{"compound": "Ta2Ru3Pd3", "space_group": "Pmmm", "system": "point defect Pt_Pd (next to 2 Pd, 6 Ru and 4 Ta), 1 in 12", "method": "r2SCAN meta-GGA", "substitution energy [eV]": -0.77}
{"compound": "Ba2SrAg", "space_group": "Pnma", "system": "(010) surface, 11.1 Å film", "method": "HSE06 hybrid DFT", "remark": "doubtful: it includes the strain energy of another functional's geometry", "surface energy [J/m2]": 0.35}
{"compound": "spinel MnGa2O4", "method": "r2SCAN meta-GGA", "remark": "not the ground state", "largest spin moment on one atom [μB]": 4.471, "experimental value": "ordered moment 3.6 μB (spinel, for Mn, Mn2+ on tetrahedral A sites, neutron diffraction)"}
{"compound": "CaSn2Bi2", "space_group": "R-3m", "system": "(0001) surface, 8.9 Å film", "method": "HSE06 hybrid DFT", "calculated smallest direct gap [eV]": 0.491}
{"compound": "CdTe", "space_group": "Pnma", "method": "HSE06 hybrid DFT", "calculated band gap [eV]": 1.69, "experimental value": "CdTe (phase not stated): band gap 1.44 eV (298 K, one of two phases listed, phase not identified)"}
{"compound": "BaCu2In", "space_group": "R-3m", "method": "r2SCAN meta-GGA", "volume [Å³/atom]": 25.1}
{"compound": "MgGa2Se3Te", "space_group": "C2", "method": "DFT-LDA", "hole mass (harmonic mean over directions) [m_e]": 0.309}
{"compound": "CaYSe2", "space_group": "R-3m", "method": "AM05", "density of states within about 0.4 eV of the Fermi level [states/eV per atom]": 0.375}
{"compound": "Ta2W2Mo", "space_group": "R-3m", "system": "(10-11) surface, 11.3 Å film", "method": "WC", "remark": "doubtful: it includes the strain energy of another functional's geometry", "surface energy [J/m2]": 3.73}
{"compound": "InPd4BiSb2", "space_group": "Imm2", "method": "DFT (PBEsol)", "bulk modulus [GPa]": 116}
{"compound": "Cd2TaNbO7", "space_group": "Cm", "method": "HSE06+BSE", "binding energy of the lowest direct exciton [eV]": 0.782, "energy of the lowest bright exciton [eV]": 4.064, "onset of strong absorption (10 per μm) [eV]": 4.084, "reflectance at 589 nm [%]": 13.02, "refractive index at 589 nm": 2.129}
{"compound": "YAgSe2", "space_group": "P2/m", "method": "DFT (PBEsol)", "transverse speed of sound in a polycrystal [km/s]": 1.849, "elastic Debye temperature [K]": 210.8}
{"compound": "Ca3La5Se8", "space_group": "R-3m", "system": "neutral Ca-on-Se antisite (next to 3 Ca and 3 La), 32-atom cell, from the pure elements", "method": "HSE06 hybrid DFT", "remark": "doubtful: it includes the strain energy of another functional's geometry", "formation energy [eV]": 7.30}
{"compound": "Sr5Ca2", "space_group": "C2/m", "method": "DFT (PBEsol)", "density of states within about 0.2 eV of the Fermi level [states/eV per atom]": 1.254, "shear modulus (Hill average) [GPa]": 6.35, "Young's modulus (Hill average) [GPa]": 16.47, "Poisson's ratio (Hill average)": 0.297, "longitudinal speed of sound in a polycrystal [km/s]": 2.945, "transverse speed of sound in a polycrystal [km/s]": 1.582}
{"compound": "Ga2Al3AsSb4", "space_group": "Cm", "system": "(010) surface, 6.4 Å film", "method": "r2SCAN meta-GGA", "calculated smallest direct gap [eV]": 0.550}
{"compound": "W2Mo", "space_group": "Cmcm", "system": "(001) surface, 8.9 Å film", "method": "PBEsol+DMFT", "largest lasting moment of a d shell in the paramagnet [μB]": 0.104, "largest instantaneous moment of a d shell [μB]": 1.779, "mass enhancement of the quasiparticles": 1.041}
{"compound": "V3B2", "space_group": "P4/mbm", "system": "Ag substituting for V (6-fold site), 1 in 18", "method": "DFT (PBEsol)", "substitution energy [eV]": 4.70}
{"compound": "Nb2CrPt9", "space_group": "P4/mmm", "system": "neutral point defect V_Nb, 24-atom cell", "method": "PBEsol+DMFT", "largest lasting moment of a d shell in the paramagnet [μB]": 4.090, "largest instantaneous moment of a d shell [μB]": 4.217}
{"compound": "NiAu3", "space_group": "I4/mmm", "system": "Pd substituting for Au (site 3 of 3), 16.7% Pd", "method": "r2SCAN meta-GGA", "lattice constant a [Å]": 3.955, "lattice constant c [Å]": 15.80, "mean distance from the doped site to its 12 nearest neighbours [Å]": 2.778, "change in volume per atom [%]": -2.177}
{"compound": "MnAuZn2", "space_group": "I-4m2", "system": "(100) surface, 4.0 Å film", "method": "vdW-DF2", "remark": "doubtful: it includes the strain energy of another functional's geometry", "surface energy [J/m2]": 1.03}
{"compound": "SrCa3Zn", "space_group": "Cm", "system": "(010) surface, 6.2 Å film", "method": "DFT (PBEsol)", "work function [eV]": 2.81}
{"compound": "CoPt2Pd", "space_group": "P4/mmm", "system": "(110) surface, 7.6 Å film", "method": "BEEF-vdW", "calculated band gap [eV]": 0.00}
{"compound": "Hg2Zn2S3Te", "space_group": "Pm", "system": "point defect Ga_Zn (site 2 of 4), 1 in 8", "method": "DFT (PBEsol)", "substitution energy [eV]": 0.72}
{"compound": "Ti2Cu3Al", "space_group": "Cmmm", "method": "PET-OMat-S (machine-learned potential)", "lowest optical phonon at the zone centre (negative if imaginary) [cm⁻¹]": 62.56}